Calculated properties

We ran DFT-r2SCAN on F-for-N substitution in a monoclinic HfO<sub>2</sub>(010) stack with TiN(001) electrodes on both sides and 3.7 extra O per nm² (interface 1, electrode-side interfacial plane, coordination 5 Ti, 9.4×10^13 cm^-2) (remark: one site in one model) and found that its length of the shortest bond formed by the F atom, with Ti is 2.25 Å and its Bader charge on F is -0.87 e.